Task: estimate the HSE06 + SOC result for valence-band holes in Li$_{2}$SnO$_{6}$H$_{6}$ (space group #14) (remark: The holes are so heavy that they may hop rather than move in bands, which the calculation assumes).
Answer: Seebeck coefficient at 900 K (doping 1e+18 per cm³) 853 μV/K, Seebeck coefficient at 900 K (doping 1e+19 per cm³) 654 μV/K, Seebeck coefficient at 900 K (doping 1e+20 per cm³) 456 μV/K and Seebeck coefficient at 900 K (doping 1e+21 per cm³) 260 μV/K

Task: estimate the r²SCAN result for Cu2O (space group Fd-3m).
Answer: highest polar longitudinal frequency 699 cm-1

Q: What does r2SCAN and r2SCAN+rVV10 give for Cu$_{2}$C$_{4}$N$_{2}$H$_{3}$SCl (space group #2)?
A: The static permittivity is 10.0.

Q: What does r²SCAN give for CaAlAsO (space group P63mc) (remark: signs depend on the cell's orientation)?
A: The piezoelectric stress coefficient (e15) is 0.47 C/m², the piezoelectric stress coefficient (e31) is 0.48 C/m² and the piezoelectric stress coefficient (e33) is -0.31 C/m².